Simulation summary

With r2SCAN meta-GGA, we obtain for RbLiH₂Br₂Cl₂ (C2, #5) (C2 chemical order, 44% hetero-pairs) a total energy minus that of the C2 configuration in which 67% of pairs are unlike of 4.712 meV per atom.